{"compound": "PdGa2Al", "space_group": "Cmcm", "method": "r²SCAN", "Pd 4d PDOS at EF (states/eV/Pd atom)": 0.098, "Ga 4s PDOS at EF (states/eV/Ga atom)": 0.044, "Ga 4p PDOS at EF (states/eV/Ga atom)": 0.22, "Al 3p PDOS at EF (states/eV/Al atom)": 0.15}
{"compound": "Co3Pd3Pt2", "space_group": "Cmmm", "method": "r²SCAN", "bulk resistivity times mean free path along the axis where the product is largest [×10⁻¹⁶ Ω m²]": 12.1, "current spin polarization [%]": 51}
{"compound": "Rh6Ge2Si", "space_group": "P-62m", "method": "r²SCAN", "Rh 4d electron count per atom (filled states)": 8.4, "barycentre of the filled part of the Rh 4d band referenced to the Fermi energy [eV]": -2.68, "Ge 4s electron count per atom (filled states)": 1.3, "barycentre of the filled part of the Ge 4s band referenced to the Fermi energy [eV]": -9.77, "Ge 4p electron count per atom (filled states)": 2.6, "barycentre of the filled part of the Ge 4p band referenced to the Fermi energy [eV]": -4.35}
{"compound": "Ra4Mn3CmO12", "space_group": "R-3m", "method": "r²SCAN+U", "volume per atom [Å³ per atom]": 14.6}